{"formula": "L12 MgAg3", "sg": "Pm-3m", "case": "(111) surface, 9.4 Å film", "xc": "PBEsol", "remark": "doubtful", "density of states N(E) averaged over approximately EF ± 0.2 eV [states/eV per atom]": 0.362}
{"formula": "BiInNi₂", "sg": "No. 31", "xc": "vdW-DF-cx", "density of states N(E) averaged over approximately EF ± 0.2 eV [states/eV per atom]": 0.681}
{"formula": "IrPt", "sg": "C2/m", "case": "(100) surface, 9.0 Å film", "xc": "PBE", "density of states N(E) averaged over approximately EF ± 0.2 eV [states/eV per atom]": 1.490}
{"formula": "Ni₂GeSi(010) surface", "sg": "No. 26", "case": "thickness t = 17.3 Å", "xc": "PBE", "density of states N(E) averaged over approximately EF ± 0.2 eV [states/eV per atom]": 0.442}
{"formula": "hcp Ni(0001) surface", "case": "thickness t = 15.9 Å", "xc": "WC", "density of states N(E) averaged over approximately EF ± 0.2 eV [states/eV per atom]": 1.910, "spin polarization near EF [%]": -82.22, "largest local spin magnetic moment μ_spin [Bohr magnetons]": 0.700}
{"formula": "GaAlBi2", "sg": "P3m1", "xc": "WC", "remark": "doubtful", "density of states N(E) averaged over approximately EF ± 0.2 eV [states/eV per atom]": 0.043}
{"formula": "IrMn₃", "case": "(0001) film, thickness: approx. 8 Å", "xc": "r2SCAN", "density of states N(E) averaged over approximately EF ± 0.2 eV [states/eV per atom]": 1.068}
{"formula": "Ti₂CO(11-20) surface", "sg": "No. 166", "case": "thickness t = 6.0 Å", "xc": "LDA", "density of states N(E) averaged over approximately EF ± 0.2 eV [states/eV per atom]": 0.568}
{"formula": "PdYGe(110) surface", "sg": "No. 216", "case": "thickness t = 4.5 Å", "xc": "PBE", "density of states N(E) averaged over approximately EF ± 0.2 eV [states/eV per atom]": 0.912}
{"formula": "RuTiO₄", "case": "(010) film, ~13 Å thick ({110} of the parent tetragonal lattice), outermost O replaced by Se", "xc": "WC", "density of states N(E) averaged over approximately EF ± 0.2 eV [states/eV per atom]": 0.609, "spin polarization near EF [%]": -2.94, "largest local spin magnetic moment μ_spin [Bohr magnetons]": 0.431}
{"formula": "TiZr₂C₃(001) surface", "sg": "No. 71", "case": "thickness t = 4.9 Å", "xc": "PBEsol", "density of states N(E) averaged over approximately EF ± 0.2 eV [states/eV per atom]": 0.452}
{"formula": "S-phase Al₂CuMg(001) surface", "case": "thickness t = 3.6 Å", "xc": "PBE", "density of states N(E) averaged over approximately EF ± 0.2 eV [states/eV per atom]": 0.823}
{"formula": "NiRu₅(100) surface", "sg": "No. 31", "case": "thickness t = 5.4 Å", "xc": "PBE", "density of states N(E) averaged over approximately EF ± 0.2 eV [states/eV per atom]": 1.618}
{"formula": "NbB", "case": "(001) film, thickness of about 8 Å, with substitution of the outermost Nb by Ta", "xc": "PBE", "density of states N(E) averaged over approximately EF ± 0.2 eV [states/eV per atom]": 0.281}
{"formula": "Cr", "case": "(001) film, thickness: approx. 10 Å", "xc": "PBEsol", "remark": "doubtful", "density of states N(E) averaged over approximately EF ± 0.2 eV [states/eV per atom]": 1.313}
{"formula": "PbMg(100) surface", "sg": "No. 51", "case": "thickness t = 10.7 Å", "xc": "PBEsol", "remark": "doubtful", "density of states N(E) averaged over approximately EF ± 0.2 eV [states/eV per atom]": 0.422}
{"formula": "NiAs-type CrSb(10-10) surface", "case": "thickness t = 3.5 Å", "xc": "PBE", "density of states N(E) averaged over approximately EF ± 0.2 eV [states/eV per atom]": 0.977, "largest local spin magnetic moment μ_spin [Bohr magnetons]": 3.093}
{"formula": "AlZrN₂(10-10) surface", "sg": "No. 164", "case": "thickness t = 5.2 Å", "xc": "BLYP", "density of states N(E) averaged over approximately EF ± 0.2 eV [states/eV per atom]": 0.499}
{"formula": "TaZrC₂", "sg": "No. 123", "xc": "r2SCAN", "density of states N(E) averaged over approximately EF ± 0.2 eV [states/eV per atom]": 0.269, "average vF [10⁵ m/s]": 7.946}
{"formula": "FeCoSi4", "sg": "C2/m", "case": "(001) surface, 6.4 Å film", "xc": "PBEsol", "remark": "doubtful", "density of states N(E) averaged over approximately EF ± 0.2 eV [states/eV per atom]": 0.625}
{"formula": "MoSiC₂", "sg": "No. 160", "xc": "PBE", "density of states N(E) averaged over approximately EF ± 0.2 eV [states/eV per atom]": 0.406, "average vF [10⁵ m/s]": 2.995}
{"formula": "AlCuTa₂(110) surface", "sg": "No. 47", "case": "thickness t = 9.3 Å", "xc": "PBE", "density of states N(E) averaged over approximately EF ± 0.2 eV [states/eV per atom]": 0.828}
{"formula": "SnGaTe₂(110) surface", "sg": "No. 123", "case": "thickness t = 12.2 Å", "xc": "r2SCAN", "density of states N(E) averaged over approximately EF ± 0.2 eV [states/eV per atom]": 0.434}
{"formula": "IrO2", "sg": "Pa-3", "case": "(110) surface, 6.9 Å film", "xc": "PBE", "density of states N(E) averaged over approximately EF ± 0.2 eV [states/eV per atom]": 0.603}
{"formula": "TaRu2Al", "sg": "P4/mmm", "case": "(110) surface, 6.6 Å film", "xc": "PBE", "density of states N(E) averaged over approximately EF ± 0.2 eV [states/eV per atom]": 0.760}
{"formula": "L1₁-ordered CuPt(10-10) surface", "case": "thickness t = 3.9 Å", "xc": "PBE", "density of states N(E) averaged over approximately EF ± 0.2 eV [states/eV per atom]": 0.839}
{"formula": "MoTaV₂C₄(010) surface", "sg": "No. 12", "case": "thickness t = 4.5 Å", "xc": "vdW-DF-cx", "density of states N(E) averaged over approximately EF ± 0.2 eV [states/eV per atom]": 0.682}
{"formula": "Cu₅W(10-10) surface", "sg": "No. 182", "case": "thickness t = 7.8 Å", "xc": "revPBE", "density of states N(E) averaged over approximately EF ± 0.2 eV [states/eV per atom]": 0.839}
{"formula": "Ge₃C(11-20) surface", "sg": "No. 187", "case": "thickness t = 5.4 Å", "xc": "PBEsol", "remark": "doubtful", "density of states N(E) averaged over approximately EF ± 0.2 eV [states/eV per atom]": 0.274}
{"formula": "hcp Co(10-10) surface", "sg": "No. 194", "case": "thickness t = 8.6 Å", "xc": "PBE", "density of states N(E) averaged over approximately EF ± 0.2 eV [states/eV per atom]": 0.987, "spin polarization near EF [%]": -70.11, "largest local spin magnetic moment μ_spin [Bohr magnetons]": 1.843}
{"formula": "Ta2Si", "case": "(101) film, about 10 Å thick", "xc": "LDA", "density of states N(E) averaged over approximately EF ± 0.2 eV [states/eV per atom]": 0.823}
{"formula": "Sn₈AuNi(010) surface", "sg": "No. 21", "case": "thickness t = 11.6 Å", "xc": "r2SCAN", "remark": "doubtful", "density of states N(E) averaged over approximately EF ± 0.2 eV [states/eV per atom]": 0.433}